AuRh2Sc3 in P4/mmm, No. 123 | r2SCAN | formation energy: -1.0 eV/atom
RhTi7 in Immm, No. 71 | r2SCAN | formation energy: -0.2 eV/atom
PuZnKCl6 in P-31c, No. 163 | r2SCAN+rVV10 | formation energy: -2.1 eV/atom
Ga3Sc10As3 in P-62m, No. 189 | r2SCAN | formation energy: -0.9 eV/atom